With AM05, we obtain for the Ca_Mg defect (10-fold site) in orthorhombic Mg5YPt in Cmcm, orthorhombic (1 in every 30 substituted) a density of states within about 0.4 eV of the Fermi level of 0.499 states/eV per atom.
Calculations on the As_S defect (site 2 of 2) in trigonal Pt3S2Se2Te2 in P3m1, trigonal (1 in every 8 substituted) with PET-MAD-S 1.6 (machine-learned potential) (remark: doubtful: it includes the strain energy of another functional's geometry) yield a substitution energy of 0.1 eV.